DFT results

At the PET-OMat-S (machine-learned potential) level, CaRhGa3 (I4mm) shows a C44 of 19.56 GPa, a Poisson's ratio from the Hill-averaged bulk and shear moduli of 0.375, a polycrystalline longitudinal sound velocity of 3.918 km/s, a polycrystalline transverse sound velocity of 1.750 km/s and a Debye temperature from elastic constants of 217.3 K.
According to DFT (PBEsol), stannite Ag2ZnSnS4 has a C44 of 26.25 GPa, a Poisson's ratio from the Hill-averaged bulk and shear moduli of 0.370, a polycrystalline longitudinal sound velocity of 4.305 km/s, a polycrystalline transverse sound velocity of 1.958 km/s and a Debye temperature from elastic constants of 233.7 K.
At the PET-OMat-S (machine-learned potential) level, TaSn2 (I4/mcm) shows a C44 of 39.19 GPa, a Poisson's ratio from the Hill-averaged bulk and shear moduli of 0.262, a polycrystalline longitudinal sound velocity of 3.931 km/s, a polycrystalline transverse sound velocity of 2.232 km/s and a Debye temperature from elastic constants of 260.4 K.
At the PET-OMAD-S (machine-learned potential) level, TlSe-type KInS2 (I4/mcm) shows a C44 of 8.46 GPa, a Poisson's ratio from the Hill-averaged bulk and shear moduli of 0.270, a polycrystalline longitudinal sound velocity of 3.436 km/s, a polycrystalline transverse sound velocity of 1.929 km/s and a Debye temperature from elastic constants of 219.1 K.
At the r2SCAN meta-GGA level, CsGaBiH (P3m1) shows a C44 of 13.45 GPa, a Poisson's ratio from the Hill-averaged bulk and shear moduli of 0.256, a polycrystalline longitudinal sound velocity of 2.704 km/s, a polycrystalline transverse sound velocity of 1.550 km/s and a Debye temperature from elastic constants of 164.8 K.
According to MACE-MPA-0 (machine-learned potential), Cs2GeCl5Br (I4mm) has a C44 of 4.71 GPa, a Poisson's ratio from the Hill-averaged bulk and shear moduli of 0.204, a polycrystalline longitudinal sound velocity of 1.993 km/s, a polycrystalline transverse sound velocity of 1.215 km/s and a Debye temperature from elastic constants of 122.6 K.
According to MACE-MPA-0 (machine-learned potential), Mg2Pb2SnS5 (R-3m) has a C44 of 36.91 GPa, a Poisson's ratio from the Hill-averaged bulk and shear moduli of 0.294, a polycrystalline longitudinal sound velocity of 4.118 km/s, a polycrystalline transverse sound velocity of 2.223 km/s and a Debye temperature from elastic constants of 260.4 K.
At the PET-OMat-S (machine-learned potential) level, YFe2BSi (I4mm) shows a C44 of 107.4 GPa, a Poisson's ratio from the Hill-averaged bulk and shear moduli of 0.264, a polycrystalline longitudinal sound velocity of 5.927 km/s, a polycrystalline transverse sound velocity of 3.354 km/s and a Debye temperature from elastic constants of 469.4 K.
According to SevenNet-l3i5 (machine-learned potential), Ti2CoCu (P4mm) (remark: doubtful: it relaxed to a cell whose proportions differ from the given one's by over 8%) has a C44 of 65.92 GPa, a Poisson's ratio from the Hill-averaged bulk and shear moduli of 0.371, a polycrystalline longitudinal sound velocity of 6.456 km/s, a polycrystalline transverse sound velocity of 2.922 km/s and a Debye temperature from elastic constants of 408.4 K.
At the MACE-MPA-0 (machine-learned potential) level, SmMoO4 (I41/amd) shows a C44 of 25.42 GPa, an ω_max(Γ) of the simulation cell of 808.5 cm-1, a Poisson's ratio from the Hill-averaged bulk and shear moduli of 0.410, a polycrystalline longitudinal sound velocity of 5.079 km/s, a polycrystalline transverse sound velocity of 1.985 km/s and a Debye temperature from elastic constants of 267.5 K.
According to PET-OMat-S (machine-learned potential), IrCo2Ni (P-6m2) has a C44 of 85.03 GPa, a Poisson's ratio from the Hill-averaged bulk and shear moduli of 0.281, a polycrystalline longitudinal sound velocity of 5.198 km/s, a polycrystalline transverse sound velocity of 2.869 km/s and a Debye temperature from elastic constants of 414.8 K.
At the PET-OMAD-S (machine-learned potential) level, HgZn4Te5 (R3m) shows a C44 of 17.06 GPa, a Poisson's ratio from the Hill-averaged bulk and shear moduli of 0.318, a polycrystalline longitudinal sound velocity of 3.397 km/s, a polycrystalline transverse sound velocity of 1.756 km/s and a Debye temperature from elastic constants of 189.9 K.